Calculated properties

## Al2NAs in R3m
PET-MAD-S 1.6 (machine-learned potential) results
volume per atom: 16 Å³/atom

## GaCo₄Ge₃ in R3, #146
CHGNet 0.3.0 (machine-learned potential) results
volume per atom: 12 Å³/atom

## Cs2Se3 in Cmc21, on the lattice of Cs2Te3
DFT (PBEsol) results
effective mass of electrons: 0.59 mₑ

## rutile titania
HSE06 hybrid DFT results
calculated band gap Eg: 3.3 eV
experimental value: band gap = 3.0 eV (rutile)

## tetragonal perovskite BTO, (100)-plane biaxial strain: +1.5%, cell clamped out of plane
r2SCAN meta-GGA results
calculated band gap Eg: 2.2 eV
experimental value: unstrained BaTiO3 (tetragonal, P4mm): band gap = 3.2 eV

## CsMn2F6 in Fd-3m
r2SCAN meta-GGA results
net magnetic moment μ: 1.0 μ_B/atom

## defect chalcopyrite Al₂HgTe₄, 2 GPa
optB88-vdW results
remark: doubtful
effective mass of electrons: 0.27 mₑ

## Al₂SeS in R3m, #160
DFT-LDA results
calculated band gap Eg: 1.1 eV

## InAl₂Sc₃Y₂N₈ in Pmm2, #25, +3.6% [100]/[010] shear strain
r2SCAN meta-GGA results
mean nearest-neighbour distance: 2.190 Å
shortest bond length from Y to its first coordination sphere: 2.281 Å
d_max from Y to its first coordination shell: 2.480 Å

## rock-salt yttrium monosulfide in Fm-3m, #225
DFT (PBEsol) results
D(E) averaged from about 0.2 eV below to about 0.2 eV above EF: 0.437 states/eV per atom
mean magnitude of the group velocity on the Fermi surface: 9.025 10⁵ m/s
ħω_p (directional average): 6.966 eV
bulk resistivity × MFP, directional mean: 9.720 10⁻¹⁶ Ω m²

## AlGa₃In₂N₆ in P3m1, #156
PBE+D3 results
hole conductivity effective mass (directional harmonic mean): 0.398 mₑ

## Cd₃S₂Te in P3m1, #156
PBE0 results
calculated lowest direct bandgap: 1.504 eV

## WZrO₅ in Pm, #6
PBE0@PBE results
calculated lowest direct bandgap: 3.307 eV

## CsO₃Cl in Pnma, #62, +1.2% equibiaxial strain in (001)
DFT (PBEsol) results
effective mass of electrons: 2.15 mₑ

## CoMnSi in Pnma, #62
DFT (PBE) results
net magnetic moment μ: 1.1 μ_B/atom

## CoK₂Se₂ in Ibam, #72, non-spin-polarized
DFT (PBEsol) results
volume per atom: 27 Å³/atom